Crystal, Symmetry, System, Theory, Density of states within about 0.4 eV of the Fermi level [states/eV per atom]
trigonal Ga6N5P, P3m1, "oxygen substitutional on nitrogen (O_N) (site 3 of 5), 20% O", r2SCAN, 0.119